{"formula": "gaseous OsMe2", "case": "name: dimethylosmium", "xc": "ωB97X-D3(BJ)", "Os-C distance (center to ligand) [Å]": 2.001, "C-Os-C angle [degrees]": 120}